- brownmillerite-type Sr₂Fe₂O₅ (space group Ima2, orthorhombic): r²SCAN+U+rVV10, at 0 K, by one route P_s 32.8 μC/cm2
- Lu₃AlO₆ (space group Cmc2₁, orthorhombic): r²SCAN+rVV10, at 0 K, by one route P_s 36.9 μC/cm2